Computed values

DFT-r2SCAN run on Pd3Ag2Bi [Cmmm] finished: density of states within about 0.2 eV of the Fermi level = 0.387 states/eV per atom
DFT-r2SCAN run on NiPtPd4Au2 [I4/mmm] finished: density of states within about 0.2 eV of the Fermi level = 0.916 states/eV per atom, spin polarisation near the Fermi level = -42.79 %, largest spin moment on one atom = 1.127 μB
DFT-r2SCAN run on Cu2SnTe3 [Imm2], at 1 GPa finished: density of states within about 0.2 eV of the Fermi level = 0.086 states/eV per atom
DFT (LDA) run on B1 GeC finished: density of states within about 0.2 eV of the Fermi level = 0.433 states/eV per atom, mean Fermi velocity = 7.216 10⁵ m/s
DFT-PBEsol run on SnFe3 [Pm-3m] finished: density of states within about 0.2 eV of the Fermi level = 0.897 states/eV per atom, mean Fermi velocity = 2.395 10⁵ m/s, spin polarisation near the Fermi level = -51.31 %, shear modulus (Hill average) = 69.52 GPa, Young's modulus (Hill average) = 183.9 GPa, elastic constant C11 = 221.0 GPa
DFT-r2SCAN run on WPd4 [I4/m] finished: density of states within about 0.2 eV of the Fermi level = 0.691 states/eV per atom
WC run on Sr2AgCd [P21/m] finished: density of states within about 0.2 eV of the Fermi level = 0.682 states/eV per atom
DFT-PBEsol run on TaPd7 [I4/mmm], ε_biax = -1.5% in the (110) plane finished: density of states within about 0.2 eV of the Fermi level = 0.467 states/eV per atom, energy relative to the unstrained cell = 8.436 meV/atom, mean in-plane stress, positive in tension = -5.822 GPa
DFT-r2SCAN run on ThCuPO [P4/nmm], ε_biax = +1% in the (110) plane finished: density of states within about 0.2 eV of the Fermi level = 0.035 states/eV per atom, energy relative to the unstrained cell = 2.206 meV/atom, mean in-plane stress, positive in tension = 2.382 GPa
DFT-r2SCAN run on B4N2PSb [Cm] finished: density of states within about 0.2 eV of the Fermi level = 0.133 states/eV per atom
LDA (VWN) run on Sc4Bi2PSe [P4/mmm] finished: density of states within about 0.2 eV of the Fermi level = 0.324 states/eV per atom
DFT (LDA) run on Mo2N [P-31m] finished: density of states within about 0.2 eV of the Fermi level = 0.651 states/eV per atom
DFT-PBEsol run on In5N2Sb3 [Imm2], in the In5N2As3 lattice finished: density of states within about 0.2 eV of the Fermi level = 0.158 states/eV per atom
DFT-HSE06 run on Np2Ni2In [P4/mbm], under uniaxial strain of +1.2% in the [110] direction (remark: not the ground state) finished: density of states within about 0.2 eV of the Fermi level = 0.585 states/eV per atom, spin polarisation near the Fermi level = 32.70 %, largest spin moment on one atom = 3.558 μB
DFT-PBEsol run on Sc6FeAg2 [Amm2], ε_biax = +1.6% in the (010) plane finished: density of states within about 0.2 eV of the Fermi level = 1.683 states/eV per atom, energy relative to the unstrained cell = 2.154 meV/atom, mean in-plane stress, positive in tension = 0.584 GPa
DFT-r2SCAN run on WCo2Zn [P4/mmm], -2.4% biaxial strain in the (001) plane, other dimensions held finished: density of states within about 0.2 eV of the Fermi level = 0.591 states/eV per atom, mean Fermi velocity = 4.746 10⁵ m/s, energy relative to the unstrained cell = 24.30 meV/atom, mean in-plane stress, positive in tension = -14.38 GPa